PBEsol gives Al₃Ag₂La [P6/mmm] a formation energy from the elements of -0.41 eV per atom. r2SCAN predicts that Ga2AlAsSb2 [P3m1] (remark: doubtful) has a C44 of 32.01 GPa, a ν (Hill average) of 0.255, a Vickers hardness predicted by an empirical model of 5.123 GPa, a polycrystalline P-wave velocity of 4.560 km s⁻¹, a S-wave velocity of the polycrystalline material of 2.614 km s⁻¹ and a Debye temperature derived from elastic moduli of 288.1 K.